Be (Im-3m): theory against experiment

Lattice constant a. Calculations give 2.495 Å with PBEsol and 2.502 Å with r2SCAN. Experiment gives 2.55 Å (bcc, high-temperature allotrope), 2.551 Å (β, bcc, high-temperature phase) and 2.551 Å (β, bcc).

Density. Calculations give 1.927 g/cm³ with PBEsol and 1.92 g/cm³ with r2SCAN. Measurements give 1.806 g/cm³ (bcc, 1523 K).